Calculated properties

We ran r2SCAN on r2SCAN+rVV10 geometries on intact adsorbed pyridine on amorphous SiO<sub>2</sub> surface at a coverage of 4.1 F atoms per nm² (adsorbed at a surface density of 0.69 × 10¹⁴ per cm²) (remark: one small patch, and a learned potential made the glass; the surface is metastable, as it has a lower form) and found that its change in vacuum level on adsorption (after minus before) is -1.18 eV.